DFT results

1. trigonal AlGa3In4N8 (#156), neutral N-site vacancy (site 4 of 8), supercell size: 48 atoms: r²SCAN mean radial shift ⟨Δr⟩ of the defect's first neighbours (negative if inward) -0.053 angstrom, largest host-atom relaxation distance 0.214 angstrom
2. monoclinic BaTiO3 (barium titanate) (#6), neutral O-site vacancy (next to 2 Ti), supercell size: 30 atoms: GGA-PBE mean radial shift ⟨Δr⟩ of the defect's first neighbours (negative if inward) 0.111 angstrom, largest host-atom relaxation distance 0.120 angstrom
3. tetragonal ZrHfSi2O8 (#119), neutral Si-site vacancy (site 2 of 2), supercell size: 48 atoms: GGA-PBEsol mean radial shift ⟨Δr⟩ of the defect's first neighbours (negative if inward) 0.062 angstrom, largest host-atom relaxation distance 0.093 angstrom
4. orthorhombic Hf4CN3 (#65), neutral Hf-site vacancy (next to 2 C and 4 N), supercell size: 32 atoms: GGA-PBE mean radial shift ⟨Δr⟩ of the defect's first neighbours (negative if inward) 0.081 angstrom, largest host-atom relaxation distance 0.110 angstrom
5. monoclinic Zn2MgO3 (#8), neutral Mg-site vacancy (site 1 of 2), supercell size: 24 atoms: LDA mean radial shift ⟨Δr⟩ of the defect's first neighbours (negative if inward) 0.177 angstrom, largest host-atom relaxation distance 0.187 angstrom
6. InGaO3 (R32), neutral Ga vacancy, 40-atom cell: GGA-PBEsol mean radial shift ⟨Δr⟩ of the defect's first neighbours (negative if inward) 0.183 angstrom, largest host-atom relaxation distance 0.225 angstrom
7. SnSiO4 (Cmmm), neutral Sn vacancy, 24-atom cell: GGA-PBEsol mean radial shift ⟨Δr⟩ of the defect's first neighbours (negative if inward) 0.112 angstrom, largest host-atom relaxation distance 0.361 angstrom
8. monoclinic CdCaSi2O6 (#15), neutral antisite Cd on the Ca sublattice, supercell size: 40 atoms: r²SCAN mean radial shift ⟨Δr⟩ of the defect's first neighbours (negative if inward) -0.031 angstrom, largest host-atom relaxation distance 0.141 angstrom
9. monoclinic ScMg4RbAs4 (#10), neutral Mg-site vacancy (7-fold site), supercell size: 30 atoms: GGA-PBEsol mean radial shift ⟨Δr⟩ of the defect's first neighbours (negative if inward) -0.136 angstrom, largest host-atom relaxation distance 0.258 angstrom
10. Sn2GeSi7 (Imm2), neutral Si vacancy (site 4 of 7), 30-atom cell: r²SCAN mean radial shift ⟨Δr⟩ of the defect's first neighbours (negative if inward) -0.601 angstrom, largest host-atom relaxation distance 2.339 angstrom
11. tetragonal TiTa2C3 (#139), neutral Ti-site vacancy, supercell size: 30 atoms: GGA-PBEsol mean radial shift ⟨Δr⟩ of the defect's first neighbours (negative if inward) 0.058 angstrom, largest host-atom relaxation distance 0.078 angstrom
12. Li2AgIn (F-43m), neutral Ag-on-Li antisite (next to 4 Ag and 4 Li), 32-atom cell: r²SCAN mean radial shift ⟨Δr⟩ of the defect's first neighbours (negative if inward) -0.007 angstrom, largest host-atom relaxation distance 0.035 angstrom